[optB86b-vdW+SOC] Ta2VSnSe8 in P3m1, trigonal, under uniaxial strain of -3% in the [11-20] direction: net spin moment = 0.09 Bohr magnetons per atom
[SG4] NiCo2Ge2 in P4/mbm, tetragonal, at 10 GPa: density of electronic states g(E) within roughly 0.2 eV on either side of the Fermi level = 0.667 states/eV per atom
[DFT (r2SCAN)] H4Hg2N2BrCl in Pmm2, orthorhombic, biaxial ε∥ = +1.2%, (001) plane: volume per atom = 16.3 Å3/atom
[DFT (r2SCAN)] Pt3AgCu4 in Pmm2, -1% uniaxial strain along [010]: lattice parameter along the a axis = 2.726 angstrom, unit cell dimension b = 7.461 angstrom, unit-cell parameter c = 5.405 angstrom, theoretical density = 14.31 g/cm^3, ⟨dNN⟩ = 2.581 angstrom, smallest first-neighbour distance of copper = 2.560 angstrom
[SG4] C18H8N4O2 in C2/m, monoclinic, at 2 GPa: theoretical energy gap = 1.19 eV
[optB86b-vdW] Hf2N2Se in P-3m1, trigonal: volume per atom = 14.9 Å3/atom
[mBEEF] dimorphite (tetraarsenic trisulfide), biaxial ε∥ = +0.5%, (001) plane: harmonic average of the effective mass of holes over crystal directions = 2.151 m0
[PET-MAD-S 1.6 (machine-learned potential)] Ti2Ta5 in R-3m, rhombohedral, under uniaxial strain of -1% in the [11-20] direction: strain energy per atom = 0.214 meV atom⁻¹, stress along the uniaxial loading direction (positive for tension) = -0.484 GPa
[DFT (PBEsol)] AgCdInSe3 in Cc: formation energy = -0.42 eV atom⁻¹
[HSE06+D3] GaBN2 in P-6m2, hexagonal, at 4 GPa: lattice parameter along the a axis = 2.899 angstrom, unit-cell parameter c = 6.414 angstrom, theoretical density = 3.861 g/cm^3, ⟨dNN⟩ = 1.674 angstrom, smallest first-neighbour distance of gallium = 1.674 angstrom, distance from Ga to its farthest first-shell neighbor = 1.674 angstrom
[DFT (PBEsol)] Ti2RuNiBi2 in I-42d, on the lattice of Zr2RuNiBi2: elastic stiffness c33 = 147.6 GPa, elastic stiffness c44 = 35.25 GPa, Poisson's ratio (Voigt–Reuss–Hill average) = 0.303, aggregate compressional wave velocity VP = 3.905 km s⁻¹, polycrystalline transverse sound velocity = 2.075 km s⁻¹, θD from elastic constants = 251.6 K
[DFT (r2SCAN)] Sr3Sb2O8 in R-3m, rhombohedral: lattice parameter along the a axis = 5.934 angstrom, unit-cell parameter c = 20.27 angstrom, theoretical density = 5.114 g/cm^3, ⟨dNN⟩ = 2.009 angstrom, smallest first-neighbour distance of antimony = 1.867 angstrom, distance from Sb to its farthest first-shell neighbor = 1.882 angstrom
[GAM] Mo2SSeTe2 in R3m, rhombohedral: conduction-band effective mass = 0.99 m0
[vdW-DF-C09] Ag5Se2Cl in C2/m, monoclinic, biaxial ε∥ = +2.4%, (001) plane: harmonic average of the effective mass of holes over crystal directions = 0.635 m0
[r2SCAN+D4] BiInTe3 in R3m: formation energy = -0.32 eV atom⁻¹
[HSEsol] SrPdSn2 in Cmcm, orthorhombic: volume per atom = 25.3 Å3/atom